First-principles data

the Co₂Ge₃ (112̄0) surface [P3̄m1] was studied in r²SCAN, where its E_surf equals 0.73 J m-2.